DFT results

Al3CuY2 in P6_3/mmc, #194 by DFT-r2SCAN → plasma energy ħω_p 3.79 eV, r.m.s. Fermi speed 4.62 ×10⁵ m/s, ρ_0λ product 16.9 ×10⁻¹⁶ Ω m², minimum plasma frequency 3.77 eV, Drude plasma energy (maximum over directions) 3.83 eV, product of resistivity and electron mean free path along the most favourable axis 15.4 ×10⁻¹⁶ Ω m²